Crystal & Symmetry & Method & Result \\
\hline
La₁₂Ni₆Ag & Im3̄ & DFT-r2SCAN & states at the Fermi level per eV per atom of its element (La 5d) 1.02; states at the Fermi level per eV per atom of its element (La 4f) 0.098; states at the Fermi level per eV per atom of its element (Ni 3d) 0.26; states at the Fermi level per eV per atom of its element (Ag 4d) 0.051 \\
ZrTi₂InB & P4/mmm & DFT-r2SCAN & electrons per atom (filled shells, Zr 4d) 3.0; band centre from the Fermi level (filled shells, Zr 4d) -2.17 eV; electrons per atom (filled shells, Ti 3d) 2.8; band centre from the Fermi level (filled shells, Ti 3d) -1.63 eV; electrons per atom (filled shells, In 5s) 1.2; band centre from the Fermi level (filled shells, In 5s) -6.00 eV \\